DFT-r2SCAN predicts that Ca2MnTaO6 (space group P-1) has a V/N of 11.7 Å^3/atom.
r²SCAN+rVV10 gives the (52-70) surface of PdAl (space group R-3) a workfunction of 4.81 eV.
r²SCAN+U+rVV10 gives the (11-1) surface of Y5Mo2O12 (space group C2) a surface energy γ of 1.39 J m⁻².
r²SCAN+rVV10 gives the (10-11) surface of Zr2AlN (space group P63/mmc) a workfunction of 3.94 eV.
r²SCAN+rVV10 gives the (010) surface of CrB-type ScSi (space group Cmcm) a surface energy γ of 1.39 J m⁻².
DFT-HSE06 gives BiGeTe3 (space group P-31m) a theoretical min. direct gap of 0.50 eV and a theoretical E_g^SOC of 0.14 eV.
DFT-HSE06 gives NaLaMgWO6 (space group C2/m) a formation enthalpy of -2.72 eV atom⁻¹.
DFT-HSE06 predicts that Sr3Zr2O7 (space group Fmm2) has a formation enthalpy of -3.28 eV atom⁻¹.
DFT-r2SCAN predicts that Nb2Cr2C3 (space group C2/m) has a G of 152 GPa and an E of 373 GPa.
band alignment in G0W0 (on r²SCAN's bands) predicts that the (100) surface of Zn(NO3)2·2H2O (space group P21/c) has an IP (G0W0) of 10.02 eV and a G0W0 electron affinity of the most stable surface of 2.58 eV.
DFT-r2SCAN gives the (010) surface of Er2(SeO3)3 (space group P-1) a surface energy γ of 0.41 J m⁻².
r²SCAN+rVV10 predicts that Nb2Te3 (space group C2/m) (without spin polarization) has a theoretical density of 7.62 g/cm³, an E_coh per atom of 4.75 eV atom⁻¹ and a N(E_F) of 0.406 per eV per atom.
learned potential, on a structure that it relaxed and DFT didn't predicts that the (001) surface of Ca2Rh3Si5 (space group C2/c) has a hydrogen adsorption energy predicted by a machine-learning interatomic potential on a structure optimised by the potential rather than by DFT of -0.29 eV, a MLIP adsorption energy of CO at the MLIP-relaxed geometry, without DFT relaxation of -1.34 eV and a MLIP adsorption energy of H relative to that of CO (MLIP-relaxed structure, no DFT relaxation) of 1.05 eV.
r²SCAN+rVV10 gives Ba2Ag2Te3 (space group C2/m) a formation enthalpy of -1.23 eV atom⁻¹.
DFT-r2SCAN predicts that CaAl2Si6O16 (space group P1) has a theoretical min. direct gap of 5.80 eV.
r²SCAN+rVV10 gives Li at an interstitial site (Li_i) in MgHg2Se3 (space group Imm2) an excess volume of the cell with one added Li atom over the pristine cell of 16.2 Å^3 and a net cell magnetic moment change ΔM for one added Li atom of 0.00 μB.
DFT-HSE06 predicts that SrLu2O4 (space group Cmcm) has a theoretical min. direct gap of 4.81 eV and a theoretical E_g^SOC of 4.68 eV.
the study of a defect (r²SCAN, against HSE06's band edges) predicts that P on the Si site (P_Si) in Si2ON2 (space group Cmc21) has a formation energy of the defect with the Fermi level at mid-gap, under growth conditions that favour it of 1.27 eV.
DFT-HSE06 predicts that La2CdSe4 (space group Fd-3m) has a theoretical bandgap of 1.43 eV.
r²SCAN+rVV10 predicts that the (131) surface of Zr3GaO (space group Cmcm) has a surface energy γ of 2.02 J m⁻².
DFT-r2SCAN predicts that GaVO4 (space group I-4) has a high-frequency dielectric constant ε_∞ (r2SCAN) of 2.79.
DFT-r2SCAN predicts that MgNiIr (space group Imma) has a theoretical density of 10.54 g/cm³, an energy relative to competing phases of 15 meV atom⁻¹, an E_coh per atom of 4.77 eV atom⁻¹ and a N(E_F) of 0.68 per eV per atom.
DFT-r2SCAN predicts that the (11-22) surface of Zr5Al3N (space group P63/mcm) has a surface energy γ of 1.78 J m⁻².
r²SCAN+U gives BaSrNiWO6 (space group P4/nmm) a theoretical density of 7.33 g/cm³ and an energy relative to competing phases of 4 meV atom⁻¹.
r²SCAN+rVV10 predicts that K2Th2Se5 (space group Cmcm) has a G of 14 GPa and an E of 38 GPa.
r²SCAN+rVV10 gives the (001) surface of Cu3Ag (space group P4/nmm) a workfunction of 4.43 eV.
DFT-r2SCAN gives the (112) surface of FeNiSi (space group Pnma) a workfunction of 4.76 eV.
DFT-HSE06 gives Ca7MgZr12O32 (space group Cm) a theoretical E_g^SOC of 5.38 eV.
RPBE predicts that the (001) surface of Mn3Co4Al (space group I4/mmm) has a DFT-RPBE adsorption energy E_ads of H of -0.42 eV, a DFT-RPBE adsorption energy E_ads of S of -2.565 eV and a ΔE_H* − ΔE_S* (RPBE) of 2.14 eV.
DFT-r2SCAN gives the (100) surface of Gd2Pd2Cd (space group P4/mbm) a surface energy γ of 1.18 J m⁻².
r²SCAN+rVV10 gives the (231) surface of VIn3Al8Sb12 (space group P1) a surface energy γ of 0.72 J m⁻².
r²SCAN+rVV10 predicts that LiZnPS4 (space group I-4) has a K_0 of 36 GPa.